DFT results

compound & space group & theory & remark & ΔE$_{f}$ [eV atom⁻¹] \\
\hline
orthorhombic AlAg$_{2}$Sr$_{2}$ & Immm & optB86b-vdW & doubtful: it includes the strain energy of another functional's geometry & -0.31 \\
hexagonal Cd$_{2}$Mg$_{3}$Sr & P6/mmm & TPSS & doubtful: it includes the strain energy of another functional's geometry & -0.16 \\
tetragonal Al$_{4}$Ni$_{5}$Sc & P4/mmm & PBEsol & - & -0.63 \\
cubic GaY$_{3}$O & Pm-3m & LDA & - & -1.65 \\